Formula & Space group & System & Theory & Remark & Result \\
\hline
an extra K atom in amorphous SiOₓ with x = 1.5 & - & charge +1, Fermi level at mid-gap, mean over cells' lowest sites & DD-PBE0 on r2SCAN geometries & not checked against measurements; the glass is a bond-switching model & solution energy (against a free K atom) -2.43 eV \\
tantalum disilicide (TaSi$_2$) & P6$_2$22 & Mg$_\text{i}$ defect & optB86b-vdW on r2SCAN geometries & not checked against measurements; it pushes an atom of Si off its site & solution energy (against bulk Mg) 5.03 eV \\